According to SevenNet-l3i5 (machine-learned potential), TiTaNbC3 (I4mm) has a V/N of 11 A^3/atom.

According to PBE+D3(BJ), Ti2Sn3S10 (C2/m) has a smallest first-neighbour distance of sulfur of 2.326 Å and a longest S–neighbour distance in the first coordination sphere of 2.631 Å.